Computed values

Q: What does DFT (PBEsol) give for Co substituting for Pt (site 1 of 4) in Pt2Ag in P3 (1 in 24)?
A: The substitution energy is 0.54 eV.

Task: estimate the SevenNet-0 (machine-learned potential) result for the Cl_P defect in InNb4C2P in P-6m2 (1 of 4 replaced).
Answer: substitution energy 0.73 eV

Task: estimate the DFT-LDA result for the S_O defect (next to 6 Cd) in ordered Cd0.8Hg0.2O in C2/m (1 of 15 replaced) (remark: doubtful: it includes the strain energy of another functional's geometry).
Answer: substitution energy 1.74 eV

Q: What does r2SCAN+rVV10 give for the Pd_Sc defect in rocksalt ScSe in Fm-3m (1 of 16 replaced) (remark: doubtful)?
A: The substitution energy is 1.39 eV.

Q: What does DFT-LDA give for the Mo_Mn defect in MnYGe in Pnma (1 of 8 replaced) (remark: doubtful: it includes the strain energy of another functional's geometry)?
A: The substitution energy is 0.21 eV.

Task: estimate the DFT (PBEsol) result for the Au_Pt defect (next to 11 Fe and 1 Mn) in Pt3Fe8Mn in P2/m (1 of 6 replaced) (remark: not the ground state).
Answer: substitution energy 0.72 eV

Task: estimate the r2SCAN+rVV10 result for the Sn_Pd defect in Pd2Ta in Immm (1 of 18 replaced).
Answer: substitution energy 0.55 eV

Q: What does r2SCAN meta-GGA give for the Si_Sn defect in SnZnCu2Se4 in I-42m (1 of 4 replaced)?
A: The substitution energy is 0.03 eV.

Task: estimate the SevenNet-l3i5 (machine-learned potential) result for the Cu_Ag defect in TiMnAgS4 in Imma (1 of 4 replaced).
Answer: substitution energy -0.45 eV

Q: What does r2SCAN meta-GGA give for the Hf_Sr defect (site 3 of 3) in Zn6CaSr5 in C2/m (1 of 15 replaced) (remark: doubtful)?
A: The substitution energy is 0.55 eV.

Task: estimate the DFT (PBEsol) result for Al substituting for Co in CoNiB in Fdd2 (1 in 8).
Answer: substitution energy 0.02 eV

Task: estimate the HSE06 hybrid DFT result for Hf substituting for Ca (next to 3 Ga, 7 In and 3 Pt) in Ca2Pt2In3Ga in Cm (1 in 8).
Answer: substitution energy 1.03 eV

Q: What does optB86b-vdW give for the Ru_Si defect in thortveitite (Sc2Si2O7) (1 of 8 replaced) (remark: doubtful: it includes the strain energy of another functional's geometry)?
A: The substitution energy is 7.33 eV.

Q: What does DFT (PBEsol) give for the P_C defect in Ti2CO in I41/amd (1 of 8 replaced)?
A: The substitution energy is 1.85 eV.

Task: estimate the BLYP+D3 result for Al substituting for Zn in ZnN6 in P1 (1 in 4) (remark: doubtful: it includes the strain energy of another functional's geometry).
Answer: substitution energy -1.15 eV

Q: What does PET-OMat-S+D3(BJ) (machine-learned potential) give for Zn substituting for Si in CdI2-type SiS2 in P-3m1 (1 in 9)?
A: The substitution energy is 2.40 eV.

Task: estimate the optB88-vdW result for the Pb_Ti defect (site 1 of 4) in VTi4C2N3 in R3m (1 of 16 replaced) (remark: doubtful: it includes the strain energy of another functional's geometry).
Answer: substitution energy 9.82 eV

Q: What does HSE06 hybrid DFT give for the Sn_Bi defect in ullmannite-type BiIrSe (1 of 8 replaced) (remark: doubtful: it includes the strain energy of another functional's geometry)?
A: The substitution energy is 0.33 eV.

Task: estimate the SevenNet-0 (machine-learned potential) result for the Cd_Ge defect in stannite-type ZnCu2GeS4 (1 of 4 replaced).
Answer: substitution energy 0.46 eV

Task: estimate the MACE-MPA-0 (machine-learned potential) result for mercury-site vanadium (site 2 of 4) in ordered HgS0.125Te0.875 in Fmm2 (1 of 16 replaced).
Answer: substitution energy 0.72 eV

Q: What does PET-OMat-S (machine-learned potential) give for the Te_Se defect in Ti3Se2 in I4/mmm (1 of 10 replaced) (remark: doubtful: it includes the strain energy of another functional's geometry)?
A: The substitution energy is 0.92 eV.

Task: estimate the PET-MAD-S 1.6 (machine-learned potential) result for the In_Po defect in PoSe3 in Im-3m (1 of 16 replaced).
Answer: substitution energy -2.10 eV

Q: What does DFT (PBEsol) give for Cr substituting for Ge in GeCu2O4 in C2/c (1 in 4) (remark: doubtful: it relaxed to a cell whose proportions differ from the given one's by over 8%)?
A: The substitution energy is -1.27 eV.

Q: What does HSE06 hybrid DFT give for the Be_Pd defect (site 2 of 2) in D022 InPd3 (1 of 24 replaced)?
A: The substitution energy is 0.62 eV.